* m-HfO2, Rh interstitial defect, charge -1, atom: Rh with 4 O at 2.02 to 2.50 Å and 5 Hf at 2.55 to 2.83 Å, part of the defect: r²SCAN ΔSCF (remark: such values missed their lab check, which had only other elements) core-level Rh 3d binding-energy shift (relative to Rh on Hf's site at charge -1) -3.70 eV, initial-state part of the Rh 3d shift (relative to Rh on Hf's site at charge -1) -2.94 eV, final-state (screening) part of the Rh 3d shift (relative to Rh on Hf's site at charge -1) -0.76 eV